Computed values

| Compound | Symmetry | System | Theory | Energy of formation [eV] |
|---|---|---|---|---|
| Pt3S2Se4 | P3m1, No. 156 | neutral V_S defect (site 1 of 2), 36-atom cell, from the pure elements | r²SCAN+D3(BJ) | 2.08 |